DFT results

Calculations on an In atom (neighbours O at 2.14, 2.16, 2.25 and 2.27 Å; nearest metal Ga at 3.06 Å; 2.02 Å from the defect) with the most spin in its sphere at an O vacancy holding one H (charge 0; as H on metal; the missing O was bonded to 2 In and 1 Ga; nearest metals In at 2.0 Å, Zn at 2.2 Å, Zn at 2.6 Å, Zn at 2.7 Å and Ga at 2.9 Å) in a-InGaZnO₄ cooled at a rate of 270 × 10¹² K/s with HSE06 on r2SCAN geometries (remark: not checked against measurements; a learned potential made the glass; it may ionize in a larger cell; this method's Ga and In couplings were 30 to 70% too small in two measured radicals; the isotropic part lacks core polarization) yield a ¹¹⁵In hyperfine tensor average (Axx + Ayy + Azz)/3 of 6331 MHz, a ¹¹⁵In hyperfine coupling tensor principal component (smallest in magnitude) of 6258 MHz, a principal hyperfine parameter Aii of ¹¹⁵In (second largest in magnitude) of 6261 MHz and a largest-magnitude principal value of the ¹¹⁵In hyperfine tensor of 6473 MHz.